Simulation summary

Within DFT-LDA, the (010) surface plane of Ca2AlSi in Amm2 (d_slab = 19.9 Å) is found to have a density of states within about 0.2 eV of the Fermi energy of 0.440 states/eV per atom. A (110)-oriented slab of PdNi4 (≈8-Å-thick layer, film plane {210} in the underlying cubic frame, outermost Ni exchanged for Fe) was studied in DFT (r2SCAN), where its density of states within about 0.2 eV of the Fermi energy equals 0.793 states/eV per atom, its spin polarization P close to the Fermi level equals -62.29 % and its largest single-site spin moment (m_max) equals 3.359 μB. The (10-10) surface plane of Sr2LaTe3 in P-3m1 (d_slab = 11.9 Å) was studied in DFT (PBEsol), where its density of states within about 0.2 eV of the Fermi energy equals 0.512 states/eV per atom. The (10-10) surface plane of YPd2Si in P6_3/mmc (d_slab = 7.3 Å) was studied in HISS, where its density of states within about 0.2 eV of the Fermi energy equals 0.578 states/eV per atom. V3Ir in Fm-3m was studied in hybrid DFT (HSE06), where its density of states within about 0.2 eV of the Fermi energy equals 0.284 states/eV per atom and its mean magnitude of the group velocity on the Fermi surface equals 3.260 10⁵ m/s. Within DFT (r2SCAN), the (101) surface of NaFeP in P4/nmm (6.5 Å film) is found to have a density of states within about 0.2 eV of the Fermi energy of 0.263 states/eV per atom, a spin polarization P close to the Fermi level of -14.26 % and a largest single-site spin moment (m_max) of 2.121 μB. Within DFT (r2SCAN), Pt3Cu in P4/mmm is found to have a density of states within about 0.2 eV of the Fermi energy of 1.333 states/eV per atom and a mean magnitude of the group velocity on the Fermi surface of 3.481 10⁵ m/s. Within TASK, the (100) surface plane of ThCr2Si2-type NpFe2Ge2 (d_slab = 4.0 Å) (remark: doubtful) is found to have a density of states within about 0.2 eV of the Fermi energy of 0.595 states/eV per atom, a spin polarization P close to the Fermi level of 41.03 % and a largest single-site spin moment (m_max) of 3.436 μB. Within DFT (PBEsol), the (100) surface plane of Zr2Al3 in Fdd2 (d_slab = 11.9 Å) is found to have a density of states within about 0.2 eV of the Fermi energy of 0.692 states/eV per atom. The (100) surface of Nb3Ru in Immm (9.6 Å film) was studied in r2SCAN+SOC, where its density of states within about 0.2 eV of the Fermi energy equals 0.935 states/eV per atom. The (11-20) surface plane of CaPtP in P-6m2 (d_slab = 22.1 Å) was studied in r2SCAN+D3(BJ)+SOC, where its density of states within about 0.2 eV of the Fermi energy equals 0.446 states/eV per atom. Within DFT (PBEsol), the (10-10) surface plane of V2WB6 in P6/mmm (d_slab = 9.0 Å) (remark: doubtful) is found to have a density of states within about 0.2 eV of the Fermi energy of 0.559 states/eV per atom. A 2D sheet of IrNiSe4 in C2/m (3-layer stack) was studied in rev-vdW-DF2, where its density of states within about 0.2 eV of the Fermi energy equals 0.581 states/eV per atom. The (001) surface plane of CoNi2Se4 in C2/m (d_slab = 15.9 Å) was studied in DFT (PBEsol), where its density of states within about 0.2 eV of the Fermi energy equals 0.805 states/eV per atom. Within HSEsol, a sheet of MnFeS2 in P-4m2 (1 layer) is found to have a density of states within about 0.2 eV of the Fermi energy of 0.262 states/eV per atom, a spin polarization P close to the Fermi level of 11.38 % and a largest single-site spin moment (m_max) of 4.127 μB. Within DFT-LDA, the (100) surface plane of LaGaAl3 in I4mm (d_slab = 4.3 Å) (remark: doubtful) is found to have a density of states within about 0.2 eV of the Fermi energy of 0.705 states/eV per atom. The (110) surface plane of PtNiAl2 in Fm-3m (d_slab = 8.4 Å) was studied in DFT (PBEsol) (remark: doubtful), where its density of states within about 0.2 eV of the Fermi energy equals 0.467 states/eV per atom. The (101) surface plane of NbW4Mo5 in P4/mmm (d_slab = 9.3 Å) was studied in mTASK, where its density of states within about 0.2 eV of the Fermi energy equals 0.681 states/eV per atom. Within r2SCAN+D3(BJ), a sheet of WSnS4 in C2/m (2 layers) is found to have a density of states within about 0.2 eV of the Fermi energy of 0.251 states/eV per atom. The (100) surface plane of MoRh2Co in I4/mmm (d_slab = 5.6 Å) was studied in DFT-LDA, where its density of states within about 0.2 eV of the Fermi energy equals 1.809 states/eV per atom, its spin polarization P close to the Fermi level equals -24.44 % and its largest single-site spin moment (m_max) equals 1.549 μB. WRh2Cu in I4/mmm was studied in DFT (r2SCAN), where its density of states within about 0.2 eV of the Fermi energy equals 0.420 states/eV per atom and its mean magnitude of the group velocity on the Fermi surface equals 5.859 10⁵ m/s. Within HSE12s, PtCu2Al in F-43m is found to have a density of states within about 0.2 eV of the Fermi energy of 0.249 states/eV per atom and a mean magnitude of the group velocity on the Fermi surface of 12.90 10⁵ m/s. The (100) surface of Ti2Ni2Sn in P42/mnm (10.1 Å film) was studied in DFT (r2SCAN), where its density of states within about 0.2 eV of the Fermi energy equals 0.725 states/eV per atom. The (010) surface plane of SrAu2Sn2 in P2_1/m (d_slab = 4.6 Å) was studied in DFT (PBEsol), where its density of states within about 0.2 eV of the Fermi energy equals 0.494 states/eV per atom. Within DFT (PBEsol), the (010) surface of HfAu5 in Cmmm (12.0 Å film) is found to have a density of states within about 0.2 eV of the Fermi energy of 0.536 states/eV per atom. Within hybrid DFT (HSE06), the (100) surface plane of Y3Te2Se in I4/mmm (d_slab = 8.4 Å) is found to have a density of states within about 0.2 eV of the Fermi energy of 0.550 states/eV per atom. The (110) surface plane of VMoFe2 in P4/mmm (d_slab = 5.8 Å) was studied in SCAN+rVV10 (remark: doubtful), where its density of states within about 0.2 eV of the Fermi energy equals 0.887 states/eV per atom, its spin polarization P close to the Fermi level equals -34.17 % and its largest single-site spin moment (m_max) equals 2.295 μB. Within DFT (PBEsol), the (001) surface plane of Al5Se8 in F-43m (d_slab = 5.2 Å) is found to have a density of states within about 0.2 eV of the Fermi energy of 0.396 states/eV per atom. The (110) surface plane of Ti3Ru2 in P4/mmm (d_slab = 4.3 Å) was studied in r2SCAN+D3(BJ)-ATM, where its density of states within about 0.2 eV of the Fermi energy equals 0.717 states/eV per atom. Pt2PdGe4 in R-3m was studied in DFT (PBEsol), where its density of states within about 0.2 eV of the Fermi energy equals 0.339 states/eV per atom, its polycrystalline shear modulus in the Voigt-Reuss-Hill approximation equals 31.99 GPa, its VRH-averaged elastic modulus E equals 89.20 GPa, its second-order elastic constant C11 equals 173.0 GPa, its second-order elastic constant C12 equals 133.6 GPa and its second-order elastic constant C13 equals 97.23 GPa. Within GAM, Y3IrO in Cmcm is found to have a density of states within about 0.2 eV of the Fermi energy of 0.707 states/eV per atom. Within DFT (r2SCAN), the (100) surface of Nb4Ru5Ni in C2/m (13.4 Å film) is found to have a density of states within about 0.2 eV of the Fermi energy of 0.699 states/eV per atom.